DFT results

Q: What does r2SCAN give for a Si dangling bond (backed by three Si, a centre of the Pb family) with added F near the interface of SiO2 on Si0.75Ge0.25(110) strained to Si (1.0 Å into the Si0.75Ge0.25 from interface 1) (remark: one site in one model; the site was built around H, so may be tight; a lower structure may be missing; not checked against measurements)?
A: The binding energy (positive if bound) relative to interstitial F 9.5 Å into the Si0.75Ge0.25 (Fermi level at the VBM of Si0.75Ge0.25) is 2.84 eV, the binding energy (positive if bound) relative to interstitial F 9.5 Å into the Si0.75Ge0.25 (Fermi level at mid-gap of Si0.75Ge0.25) is 3.11 eV and the binding energy (positive if bound) relative to interstitial F 9.5 Å into the Si0.75Ge0.25 (Fermi level at the CBM of Si0.75Ge0.25) is 2.77 eV.